Calculated properties

At the DFT-r2SCAN level, CsCu4P2 in Cmmm shows a heat of formation of -0.24 eV atom⁻¹.

According to DD-r2SCANH with spin-orbit coupling, orthorhombic Cs2Nb3TcO12 in Pmn21 has a calculated E_gap of 3.69 eV.

At the DFT-r2SCAN level, tetragonal BaAg2As2 in I4/mmm shows a calculated E_gap of 0.00 eV.

At the DFT-HSE06 level, BaHCl in P4/nmm shows a calculated E_gap of 4.43 eV.

At the r2SCAN+rVV10 level, orthorhombic Na2CrSe2 in Ibam shows a heat of formation of -0.97 eV atom⁻¹.

According to DFT-r2SCAN, Pd2CuH2 in I4/mmm has a volume of 9.4 Å³/atom.

At the DFT-r2SCAN level, LaRhSi2B in I4mm shows a volume of 16.1 Å³/atom.

According to r2SCAN+rVV10, BaAl2TeBr6 in P1 has a calculated E_gap of 3.96 eV.

According to vdW-DF-cx, orthorhombic YGe3 in Cmcm has a calculated E_gap of 0.00 eV.

At the DFT-PBEsol level, tetragonal TiIn in P4/mmm shows a line resistivity at 8 nm linewidth and 300 K (square cross-section) of 20.9 μΩ·cm.

At the PBEsol, for the best-conducting or the mean polarisation level, hexagonal LiAlSi in P63mc (wavelength: 250, thickness: 10) shows a photon energy at which the interband ε2 reaches 1 for the best-conducting or the mean polarization of 1.03 eV.

At the DFT-r2SCAN level, Sr2SnTe3 in Imm2 shows a mass density of 5.13 g/cc, a decomposition energy (negative if stable) of 23 meV/atom and a cohesive energy per atom of 3.70 eV atom⁻¹.